Compound  Case  Functional  Remark  Result
Cu substituting for one Mo atom at a depth of 2.5 Å in Mo(111)  -  BEEF-vdW on rescaled rev-vdW-DF2 geometries  the same calculation in rev-vdW-DF2 missed its lab check on pure metals  E_f(Cu_Mo) with respect to solid Cu and Mo 1.36 eV
substitutional Sn at the Si site 2.1 Å below the Ru/Si-terminated CsCl-type RuSi(110) surface  -  BEEF-vdW on rescaled rev-vdW-DF2 geometries  the same calculation in rev-vdW-DF2 missed its lab check on pure metals  formation energy of substitutional Sn on the Si site (relative to bulk solid α-Sn and Si) 2.26 eV; seg. energy (ref. like site at depth 4.2 Å, negative favors this site) -0.01 eV
Si-terminated (112) slab of tetragonal MoSi2 with Cu substituted at one Si site 0.5 Å below the surface  -  BEEF-vdW on rescaled rev-vdW-DF2 geometries  the same calculation in rev-vdW-DF2 missed its lab check on pure metals  E_f(Cu_Si) with respect to solid Cu and Si 0.38 eV; seg. energy (ref. like site at depth 4.4 Å, negative favors this site) -1.39 eV
Sc in place of one Ru atom in the top plane of the Ru(0001) surface  -  rev-vdW-DF2  this method missed its lab check on pure metals  E_f(Sc_Ru) with respect to solid Sc and Ru -1.77 eV; seg. energy (ref. like site at depth 4.2 Å, negative favors this site) -1.57 eV
N substituting for one Ti atom at a depth of 1.8 Å in Si-terminated C54 TiSi2(111)  N relaxes to an off-site position, axes chosen so that a < b < c  rev-vdW-DF2  this method missed its lab check on pure metals; the clean surface is partly reconstructed; metastable, as the impurity lies over 1 eV lower away from the site  energy change on replacing one titanium atom with nitrogen drawn from gaseous NH3 less 3/2 H2, the removed atom going to solid titanium 4.22 eV; seg. energy (ref. like site at depth 4.7 Å, negative favors this site) -0.03 eV
Cu in place of one Ni atom 1.6 Å below the Ni/Si-terminated NiSi(010) surface  axes b < a < c  rev-vdW-DF2  this method missed its lab check on pure metals  energy to replace one nickel atom with copper, using solid copper and ferromagnetic solid nickel as reservoirs 1.19 eV; seg. energy (ref. like site at depth 5.0 Å, negative favors this site) -0.09 eV
Mg substituting for one Cu atom at a depth of 5.4 Å in Cu(100)  -  rev-vdW-DF2  this method missed its lab check on pure metals  E_f(Mg_Cu) with respect to solid Mg and Cu -0.13 eV
Al substituting for one Rh atom at a depth of 4.0 Å in Rh(110)  -  RPBE on rescaled rev-vdW-DF2 geometries  the same calculation in rev-vdW-DF2 missed its lab check on pure metals  E_f(Al_Rh) with respect to solid Al and Rh -1.94 eV
sodium in place of an tungsten atom in amorphous W2N  average over sites  r2SCAN  not checked against measurements; a learned potential made the glass  substitution energy with bulk Na and bulk W as reference states 2.36 eV
substitutional P at the Ti site 3.8 Å below the Si/Ti-terminated Ti5Si3(0001) surface  -  rev-vdW-DF2  this method missed its lab check on pure metals  energy change on replacing one titanium atom with phosphorus drawn from gaseous PH3 less 3/2 H2, the removed atom going to solid titanium 1.57 eV
Cl substituting for one W atom at a depth of 4.4 Å in W(110)  -  rev-vdW-DF2  this method missed its lab check on pure metals  E_f(Cl_W) vs. HCl(g) − 0.5 H2(g) and solid W 4.71 eV
Si-terminated CoSi2(111) surface with one Si atom at 4.5 Å depth replaced by Sb  -  RPBE on rescaled rev-vdW-DF2 geometries  the same calculation in rev-vdW-DF2 missed its lab check on pure metals; the thin clean slab is slightly more stable with its upper planes slid  energy change on replacing one silicon atom with antimony drawn from gaseous SbH3 less 3/2 H2, the removed atom going to solid silicon 0.73 eV; seg. energy (ref. like site at depth 6.1 Å, negative favors this site) 0.01 eV
substitutional Ge at the Si site 4.4 Å below the Co/Si-terminated CoSi(100) surface  -  BEEF-vdW on rescaled rev-vdW-DF2 geometries  the same calculation in rev-vdW-DF2 missed its lab check on pure metals; the clean slab may be magnetic  E_f(Ge_Si) with respect to solid Ge and Si 1.04 eV
Zn in place of one Co atom 4.1 Å below the Al/Co-terminated CoAl(110) surface  -  RPBE on rescaled rev-vdW-DF2 geometries  the same calculation in rev-vdW-DF2 missed its lab check on pure metals  energy to replace one cobalt atom with zinc, using solid zinc and ferromagnetic solid cobalt as reservoirs 1.65 eV
substitutional Ga at a top-layer Al site of the Al/Rh-terminated RhAl(110) surface  -  RPBE on rescaled rev-vdW-DF2 geometries  the same calculation in rev-vdW-DF2 missed its lab check on pure metals  energy change on replacing one aluminum atom with gallium drawn from gaseous GaH3 less 3/2 H2, the removed atom going to solid aluminum -0.89 eV; seg. energy (ref. like site at depth 4.3 Å, negative favors this site) -0.59 eV
Si in place of one Ti atom 4.5 Å below the Ti(0001) surface  -  BEEF-vdW on rescaled rev-vdW-DF2 geometries  the same calculation in rev-vdW-DF2 missed its lab check on pure metals; magnetic, but relaxed without spin  E_f(Si_Ti) with respect to solid Si and Ti -1.63 eV